Calculated properties

[r2SCAN] Pd3Ca2Sb4 (I4/mmm, tetragonal), neutral Sb-site vacancy (VSb) (next to 2 Pd), 36-atom supercell, elemental reference states: ΔEf = 1.0 eV
[PBEsol] Ba2Ag3ZnAl4 (P-4m2), neutral Zn-on-Al antisite (site 3 of 3), 30-atom cell, from the pure elements: ΔEf = 0.1 eV
[PBEsol] Nb3Ba4O10 (I4/mmm, tetragonal), neutral O-site vacancy (VO) (site 2 of 4), 34-atom supercell, elemental reference states: ΔEf = 6.4 eV
[HSE06] BaCuBi (P-6m2), neutral Bi-on-Cu antisite, 24-atom cell, from the pure elements (remark: doubtful: it includes the strain energy of another functional's geometry): ΔEf = 0.4 eV
[r2SCAN] AlCrLa3S7 (P63, hexagonal), neutral La self-interstitial (La_i), 24-atom supercell, elemental reference states (remark: doubtful: the cells may differ in a second way, such as a distortion that only some of them made, so their differences needn't come from the stated change): ΔEf = 1.7 eV
[MACE-MPA-0 (machine-learned potential)] NbW2Mo5 (I4/mmm), neutral Nb-on-W antisite, 32-atom cell, from the pure elements: ΔEf = -0.3 eV
[PBEsol] Cd6Se5Te (Pmm2, orthorhombic), neutral F interstitial (F_i), 24-atom supercell, elemental reference states: ΔEf = -1.9 eV
[r²SCAN+D4] Zn3CdMg2S6 (Cm, monoclinic), neutral Zn-site vacancy (VZn) (site 1 of 3), 48-atom supercell, elemental reference states (remark: doubtful: it includes the strain energy of another functional's geometry): ΔEf = 5.0 eV
[HSE06] Al6CuPdBa2 (R-3m, rhombohedral), neutral Al-site vacancy (VAl), 40-atom supercell, elemental reference states (remark: doubtful: it includes the strain energy of another functional's geometry): ΔEf = 1.1 eV
[rev-vdW-DF2] V4Ti3Zr3Si6 (Amm2, orthorhombic), neutral vanadium self-interstitial, 32-atom supercell, elemental reference states (remark: doubtful: it includes the strain energy of another functional's geometry): ΔEf = 2.1 eV
[r2SCAN] Pd4RuTi3 (P4/mmm, tetragonal), neutral Ti-site vacancy (VTi) (14-fold site), 32-atom supercell, elemental reference states: ΔEf = 3.5 eV
[PBEsol] Zn3Pt4ScSr2 (P-4m2, tetragonal), neutral antisite Zn on the Sc sublattice (ZnSc), 40-atom supercell, elemental reference states: ΔEf = 0.9 eV
[HSE06] Ta2WTi2C5 (R3m, rhombohedral), neutral C self-interstitial (C_i), 40-atom supercell, elemental reference states (remark: doubtful: it includes the strain energy of another functional's geometry): ΔEf = 5.0 eV
[r2SCAN] Pt4IrMg5 (P4/mmm, tetragonal), neutral antisite Mg on the Pt sublattice (MgPt) (next to 8 Mg and 6 Pt), 40-atom supercell, elemental reference states: ΔEf = 1.6 eV
[PBEsol] GdAlO3 (Imma), neutral Al vacancy, 40-atom cell, from the pure elements: ΔEf = 12.3 eV
[r2SCAN] CaRu6P4 (P-6m2), neutral Ru vacancy (4-fold site), 33-atom cell, from the pure elements: ΔEf = 0.9 eV
[HSE06] Al2ZnPd4La (R-3m, rhombohedral), neutral antisite La on the Al sublattice (LaAl), 32-atom supercell, elemental reference states (remark: doubtful: it includes the strain energy of another functional's geometry): ΔEf = 1.1 eV
[PET-OMat-S (machine-learned potential)] Sn8Si7C (P1, triclinic), neutral Sn-site vacancy (VSn) (site 2 of 8), 32-atom supercell, elemental reference states: ΔEf = 1.1 eV
[PBEsol] CaCu2Al (R-3m), neutral H interstitial, 32-atom cell, from the pure elements: ΔEf = -0.4 eV
[SevenNet-l3i5 (machine-learned potential)] Ni4PtHf (F-43m, cubic), neutral Ni-site vacancy (VNi), 24-atom supercell, elemental reference states: ΔEf = 1.0 eV
[HSE06] Ga4CdO7 (C2/c, monoclinic), neutral Ga-site vacancy (VGa) (site 2 of 2), 24-atom supercell, elemental reference states: ΔEf = 10.1 eV
[PBEsol] TiZrMg2N4 (P2/m, monoclinic), neutral N-site vacancy (VN) (next to 3 Mg, 1 Ti and 2 Zr), 48-atom supercell, elemental reference states: ΔEf = 3.0 eV
[LDA] Pd2Li (Fd-3m, cubic), neutral antisite Pd on the Li sublattice (PdLi), Li-rich environment, 24 atoms per supercell (remark: doubtful: it includes the strain energy of another functional's geometry): ΔEf = 1.9 eV
[PET-OMat-S (machine-learned potential)] Co4TaYB4 (P4/mmm, tetragonal), neutral B-site vacancy (VB) (5-fold site), 40-atom supercell, elemental reference states: ΔEf = 2.7 eV
[PBEsol] Ga2BaSe2Te2 (Cccm, orthorhombic), neutral Ba-site vacancy (VBa), 42-atom supercell, elemental reference states: ΔEf = 6.1 eV
[LDA] Cu4ScP2 (P42/mnm, tetragonal), neutral antisite Sc on the Cu sublattice (ScCu), 28-atom supercell, elemental reference states (remark: doubtful: it includes the strain energy of another functional's geometry): ΔEf = -0.7 eV
[r2SCAN] Ga6NP5 (P3m1), neutral P vacancy (site 5 of 5), 48-atom cell, from the pure elements: ΔEf = 3.4 eV
[BEEF-vdW] La3ScSn12 (P4/mmm), neutral N interstitial, 32-atom cell, from the pure elements (remark: doubtful: it includes the strain energy of another functional's geometry): ΔEf = 0.5 eV
[SCAN] Pb4Sn2Se5Te (P3m1), neutral Pb vacancy (site 2 of 4), 36-atom cell, from the pure elements (remark: doubtful: it includes the strain energy of another functional's geometry): ΔEf = 1.5 eV
[r²SCAN+D4] spinel In2CdSe4, neutral antisite Cd on the In sublattice (CdIn), 28-atom supercell, elemental reference states: ΔEf = 1.3 eV
[HSE06] BiAl2Pd9 (P4/mmm, tetragonal), neutral Al-site vacancy (VAl), 48-atom supercell, elemental reference states (remark: doubtful: it includes the strain energy of another functional's geometry): ΔEf = 3.8 eV
[PET-OMat-S (machine-learned potential)] Ga2Au6Sr (C2/m, monoclinic), neutral Au-site vacancy (VAu) (9-fold site), 36-atom supercell, elemental reference states: ΔEf = 0.6 eV